When a P_Sc substitutional defect at the Σ3 (112)[1-10] symmetric tilt GB in Al3Sc (L1_2) (Sc-site substitution at the site of greatest compression, GB area per solute 1.64 nm²) is calculated with r²SCAN (remark: not checked against measurements; the solute relaxes over 1 Å off that site), the segregation energy from a substitutional site in bulk Al3Sc (negative if bound) is -1.05 eV.